Computed values

Calculations on a defect pair of manganese replacing gallium and arsenic replacing nitrogen in hexagonal GaN (charge +1, spin 3/2, about Cs symmetry, nucleus: As with 1 Mn at 2.28 Å and 3 Ga at 2.30 to 2.31 Å, part of the defect, 2.28 Å from the atom with the most spin) with HSE yield a CQ(⁷⁵As) of 152 MHz, an asymmetry of the EFG tensor of 0.12, a site spin magnetisation (Voronoi-cell integration) of -0.198 electrons, a l = 0 projected spin population in the atom's PAW sphere of -0.008 electrons, a local p-channel spin population (PAW-sphere projection) of -0.133 electrons and an integrated d spin density inside the atomic PAW sphere of 0.006 electrons. Calculations on B on Ga's site next to a vacancy of Ga in zinc-blende GaAs in F-43m (charge -1, spin 1, about Cs symmetry, nucleus: As with 4 Ga at 2.45 to 2.48 Å, 6.87 Å from the atom with the most spin, mean of 2 alike) with DD-PBE0 on HSE06 geometries yield a CQ(⁷⁵As) of 12.9 MHz and a site spin magnetisation (Voronoi-cell integration) of 0.043 electrons.